We ran r2SCAN+rVV10 on Si2Te3 [Cm] (temperature: 300) and found that its phonon thermal conductivity along the c axis at 300 K from r2SCAN Boltzmann transport calculations is 0.37 W/m·K.